Simulation summary

According to the free ion's multiplets, Cs2LaNdSe4 (P2/m) has an effective magnetic moment of the free f ion at 300 K of 3.7 Bohr magnetons.
According to the free ion's multiplets, La3SmNi4 (P3m1, No. 156) has an effective magnetic moment of the free f ion at 300 K of 1.6 Bohr magnetons.
According to the free ion's multiplets, Li2PrAlO4 (I-42m, No. 121) has an effective magnetic moment of the free f ion at 300 K of 3.6 Bohr magnetons.
At the the free ion's multiplets level, CsRbSmYS4 (Pmma) shows an effective magnetic moment of the free f ion at 300 K of 1.6 Bohr magnetons.